{"formula": "amorphous multicomponent oxide with In, Ga and Zn cations in a mole ratio of 1:2:1", "case": "In atom (with a share of the trapped electrons; neighbours O at 2.19 and 2.26 Å; nearest metal Zn at 2.93 Å; 2.32 Å from the defect) at an O vacancy holding one H (charge -1; as H on metal; the missing O was bonded to 1 In and 2 Zn; nearest metals Zn at 1.7 Å, Zn at 1.9 Å, In at 2.3 Å, Ga at 3.3 Å and Ga at 3.7 Å)", "xc": "r²SCAN", "remark": "not checked against measurements; a learned potential made the glass; metals trap two of the electrons, and in HSE06 such forms are almost never as stable as charge +1; without the cell's charged background, about 0.2 eV higher per unit of positive charge; with the core hole its sign may differ", "In 1s binding energy shift in the initial-state approximation, relative to the In mean in the pristine film [eV]": 0.60, "defect-induced initial-state shift in the In 1s binding energy of the same atom [eV]": 0.29}
{"formula": "clean (10-10)-oriented GaN surface", "case": "surface Ga atom (bonded to 3 N, and to C of the adsorbate; 0.1 Å above the adsorbate-free surface's top heavy atom) beside intact adsorbed Pt(MeCp)Me3, θ = 1.01 nm⁻²", "xc": "r2SCAN ΔSCF on r2SCAN+rVV10 geometries", "remark": "its lab check passed, but had no case like this; partly dissociated, with a bond stretched by over 18%; at best metastable, as a reacted form is lower", "Ga 2p3/2 CLS relative to the substrate component [eV]": -0.19, "initial-state contribution to the Ga 2p3/2 core-level shift relative to the substrate peak [eV]": -0.10, "final-state contribution to the Ga 2p3/2 core-level shift relative to the substrate peak [eV]": -0.09}
{"formula": "La2Si2O7 (amorphous)", "case": "reaction La-O + NH3 → La-NH2 + H-O of one molecule with one La-O bond, for cleavage of one typical La–O bond of length 2.64 Å, La center bound to 8 O, departing O bound to 1 Si and 3 La, angles at O of 94°, 98° and 113° to the bond", "xc": "transition-state theory on r2SCAN+rVV10", "remark": "not checked against measurements; a learned potential made the glass; other bonds change too; the attacked bond doesn't fully break; a higher saddle may lie on the way; no tunnelling or back reaction", "log10 of the pre-exponential factor in s⁻¹ at 25 °C, including the zero-point contribution": 13.8, "log10 of the pre-exponential factor in s⁻¹ at 400 °C, including the zero-point contribution": 13.4, "log10 of the pre-exponential factor in s⁻¹ at 900 °C, including the zero-point contribution": 13.3}
{"formula": "isolated nickel adatom on the clean (0001) face of alpha-phase Al2O3", "xc": "transition-state theory on rev-vdW-DF2 with r2SCAN+rVV10's prefactor", "remark": "the same calculation in r2SCAN+rVV10 missed its lab check on barriers; relaxed in another spin state, of nearly the same energy; functionals disagree on its spin", "adatom hop rate per path along the easy diffusion direction at 25 °C [s⁻¹]": 1.1e+06, "adatom hop rate per path along the easy diffusion direction at 100 °C [s⁻¹]": 2.3e+07, "adatom hop rate per path along the easy diffusion direction at 250 °C [s⁻¹]": 7.5e+08, "adatom hop rate per path along the easy diffusion direction at 400 °C [s⁻¹]": 5.2e+09}